Calculated properties

bare β-Si3N4 (0001) surface, N atom (bonded to 2 C and Ta, and to Si of the surface; one of 2 alike) of intact adsorbed Ta(NtBu)(NEt2)3, surface concentration Γ = 0.67 nm⁻² / HSE06 ΔSCF on r²SCAN+rVV10 geometries (remark: not checked against measurements; the surface is metastable, as it has a lower form) / ΔBE N 1s (ref. N bonded to 2 C and Ta in gaseous Ta(NtBu)(NEt2)3): 2.08 eV
amorphous HfO2 with a surface OH density of 6.7 nm⁻², N atom (in C4H12HfN2; bonded to 2 C and Hf, and to Hf of the surface) of the adsorbed product of the step O-H* + O-Hf(NMe2)3* → (O)2Hf(NMe2)2* + HNMe2 (earlier: Hf(NMe2)4 binds at O-H and loses NMe2 as HNMe2), surface concentration Γ = 0.84 nm⁻² / PBEsol ΔSCF on r²SCAN+rVV10 geometries (remark: not checked against measurements; one small patch, and a learned potential made the glass; the product may have lower forms) / N 1s binding energy shift relative to N bonded to 2 C and one Hf in gas-phase TDMAH: -0.74 eV
amorphous Al2O3 with a surface OH density of 7.2 nm⁻², N atom (bonded to 2 C and Si, and to Al of the surface) of intact adsorbed SiH2(NEt2)2, surface concentration Γ = 0.45 nm⁻² / PBEsol ΔSCF on r²SCAN+rVV10 geometries (remark: not checked against measurements; one small patch, and a learned potential made the glass; the surface is metastable, as it has a lower form) / N 1s core-level BE shift referenced to N bonded to 2 C and Si in the isolated BDEAS precursor: 0.82 eV
Si3N4/Al0.25Ga0.75N stack with interfaces on the polar Al0.25Ga0.75N faces, N atom (bonded to 1 N at 1.65 Å, 2 Si at 1.75 to 1.86 Å and 1 Ga at 2.10 Å; 3.4 Å from the defect's centre; 1.3 Å into the amorphous Si3N4 from the interface at the metal face (0001) of Al0.25Ga0.75N) at an N dangling bond (backed by two Si and one Al) with Se in place of the N (charge +2; 1.4 Å into the amorphous Si3N4 from the interface at the metal face (0001) of Al0.25Ga0.75N) in a stack / r²SCAN ΔSCF on HSE06 geometries (remark: atoms' shifts narrowly missed their lab check; one small model of the interface; includes a wider rearrangement of the stack; its carriers may lie in a trap of the stack's own; a bond of the stack has broken; a final state kept from drawing electrons into an empty level) / change in the same atom's N 1s binding energy on introducing the defect: 3.05 eV
wurtzite gallium mononitride (P63mc, hexagonal), Cd–Li defect pair (Cd(Ga)–Li(i)), charge 0, atom: N with 3 Ga at 1.93 to 1.95 Å, 1 Li at 1.95 Å and 1 Cd at 2.25 Å, 1.9 Å from the defect / r²SCAN ΔSCF (remark: such values missed their lab check) / ΔE_B(N 1s) relative to the perfect crystal: -0.36 eV / initial-state contribution to the N 1s core-level shift relative to the perfect crystal: -0.31 eV / final-state term of the N 1s CLS (referenced to the defect-free bulk): -0.05 eV